According to r²SCAN+rVV10, Mo3ReS8 in Imm2 ((001) plane strained biaxially by +2%) (remark: doubtful) has a DOS within ~0.4 eV of EF of 0.244 states/eV per atom.

According to PBEsol, CdNi2O4 in Fd-3m ((110) plane strained biaxially by +0.75%) has a DOS within ~0.4 eV of EF of 0.544 states/eV per atom, a near-EF spin polarization of 69.07 %, a largest on-site spin moment of 0.741 μB, an E(ε) − E(0) of 0.627 meV atom⁻¹ and an avg. in-plane stress (+ = tension) of 1.461 GPa.

According to SCAN, Ti3VSi8 in C222 has a DOS within ~0.4 eV of EF of 0.294 states/eV per atom.

According to PBEsol, CuZnCr4O8 in I-4m2 ((100) plane strained biaxially by +3.6%) has a DOS within ~0.4 eV of EF of 0.366 states/eV per atom, a near-EF spin polarization of -14.92 %, a largest on-site spin moment of 2.241 μB and an E(ε) − E(0) of 21.00 meV atom⁻¹.

At the PBEsol level, RbLuAg8Sb4 in C2/m shows a DOS within ~0.4 eV of EF of 0.223 states/eV per atom.

At the PBE level, NbZr3O8 in P-4m2 ((001) plane strained biaxially by -3%) (remark: doubtful) shows a DOS within ~0.4 eV of EF of 0.272 states/eV per atom.

At the r2SCAN level, In2AsSb in P4mm (input structure in space group P4mm) (remark: doubtful) shows a DOS within ~0.4 eV of EF of 0.344 states/eV per atom.

At the PBEsol level, CdMnTe2 in Pmmm (remark: doubtful) shows a DOS within ~0.4 eV of EF of 0.233 states/eV per atom.

At the optB88-vdW level, TiNb3Co8 in P-4m2 shows a DOS within ~0.4 eV of EF of 1.556 states/eV per atom and a largest on-site spin moment of 0.005 μB.

At the PBE+D3 level, Al3B5As8 in P3m1 shows a DOS within ~0.4 eV of EF of 0.325 states/eV per atom.

According to r2SCAN, NbTi3O8 in P2/m ((010) in-plane biaxial strain of +2%, no out-of-plane cell relaxation) (remark: doubtful) has a DOS within ~0.4 eV of EF of 0.323 states/eV per atom.

According to PBE, BAlAsSb in P3m1 (under an applied pressure of 4 GPa) has a DOS within ~0.4 eV of EF of 0.072 states/eV per atom.

At the LDA level, Sc3B5N8 in P3m1 shows a DOS within ~0.4 eV of EF of 0.280 states/eV per atom.

According to optB88-vdW, Mo3VS7Se in Cm (at 6 GPa) (remark: doubtful) has a DOS within ~0.4 eV of EF of 0.249 states/eV per atom.

At the r2SCAN level, CeNi5 in P6/mmm (at 12 GPa, started as Cccm) shows a DOS within ~0.4 eV of EF of 0.944 states/eV per atom, a near-EF spin polarization of -37.66 % and a largest on-site spin moment of 0.354 μB.

At the MS2 level, Hf5Ti3N8 in C2/m shows a DOS within ~0.4 eV of EF of 0.356 states/eV per atom.